Zr5Ir4Co (space group No. 123) by SevenNet-l3i5 (machine-learned potential) → energy of formation -0.7 eV/atom
CaRh3Si2 (space group No. 191) by r²SCAN+SOC → energy of formation -1.0 eV/atom
Ba2AgCuTe2F2 (space group P-4m2) by rSCAN (remark: doubtful: it includes the strain energy of another functional's geometry) → energy of formation -2.1 eV/atom
Li2CeN2 (space group No. 164) by TM → energy of formation -1.0 eV/atom
Cs2Cd2PBi (space group No. 99) by HSE → energy of formation -0.3 eV/atom
Ag7Tl (space group No. 225) by RPA@r²SCAN → energy of formation 0.0 eV/atom
Pt7Al (space group No. 225) by r²SCAN+SOC → energy of formation -0.3 eV/atom
CoAsS3 (space group C2/m) by PET-OMat-S (machine-learned potential) (remark: doubtful: it includes the strain energy of another functional's geometry) → energy of formation -0.1 eV/atom
Mg3Zn3Se5Te (space group No. 156) by SevenNet-l3i5 (machine-learned potential) → energy of formation -0.9 eV/atom
TeSe (space group No. 194) by GGA-PBEsol → energy of formation 0.1 eV/atom
CaMgCo2Si2 (space group No. 164) by GGA-PBEsol → energy of formation -0.5 eV/atom
SnSiFe6Ge4 (space group No. 191) by r²SCAN (remark: doubtful: it includes the strain energy of another functional's geometry) → energy of formation 0.1 eV/atom
CaMg2S3 (space group C2/m) by DFT-LDA (remark: doubtful: it includes the strain energy of another functional's geometry) → energy of formation -1.8 eV/atom
Rb2MgCdF6 (space group No. 225) by r²SCAN → energy of formation -3.2 eV/atom
AlNbF8 (space group No. 38) by WC (remark: doubtful: it includes the strain energy of another functional's geometry) → energy of formation -3.2 eV/atom
InAlB2N4 (space group No. 156) by DFT-LDA → energy of formation -0.7 eV/atom
CH6F6N3As (space group R-3m) by rVV10 → energy of formation -1.2 eV/atom
Hf2TiS2Se4 (space group No. 156) by rVV10 → energy of formation -1.3 eV/atom
BaAgPbGa2 (space group No. 44) by r²SCAN → energy of formation -0.4 eV/atom
ZrSHCl (space group No. 160) by r²SCAN+D3(BJ) → energy of formation -1.6 eV/atom
SnSb2O6 (space group C2/c) by MACE-MPA-0 (machine-learned potential) → energy of formation -1.5 eV/atom
Ti4NiAl5 (space group No. 123) by HSE → energy of formation -0.5 eV/atom
MgCdSeTe (space group R3m) by r²SCAN → energy of formation -1.0 eV/atom
Sr3In3Ge2TaO14 (space group No. 150) by HSE → energy of formation -2.3 eV/atom
Ag2NiAl4 (space group No. 166) by PET-OMat-S (machine-learned potential) → energy of formation -0.1 eV/atom
C4H8N2O4 (space group No. 12) by optPBE-vdW → energy of formation -0.6 eV/atom
Al2B4PAs5 (space group No. 8) by SevenNet-l3i5 (machine-learned potential) → energy of formation -0.1 eV/atom
GeSn3TeSe3 (space group No. 38) by MS-PBEl (remark: doubtful: it includes the strain energy of another functional's geometry) → energy of formation -0.3 eV/atom
CaHgPH (space group No. 166) by MS-B86bl (remark: doubtful: it includes the strain energy of another functional's geometry) → energy of formation -0.4 eV/atom
Pd4Ag2MgZn (space group No. 123) by optB86b-vdW → energy of formation -0.4 eV/atom
ZrNbV2Ge2 (space group No. 99) by GGA-PBEsol → energy of formation -0.6 eV/atom
Zn4STe3 (space group P3m1) by vdW-DF-cx → energy of formation -0.4 eV/atom